First-principles data

DFT (r2SCAN) predicts that Hf segregant at the Al-terminated Cu(111)/α-Al₂O₃(0001) coincidence interface (lowest-energy site, one solute atom per 0.72 nm², 13:4 surface unit cell match, twist angle 13.9°, Al₂O₃ strain -4.2% and -4.2%) (remark: an idealized interface, with no sites tried inside the Al2O3) has a nearest O neighbor distance of the Hf solute of 2.04 angstrom, a nearest Cu neighbor distance of the Hf solute of 2.42 angstrom, a Q_Bader(Hf solute) of 2.14 e and a Voronoi volume of the Hf solute of 12.8 Å³.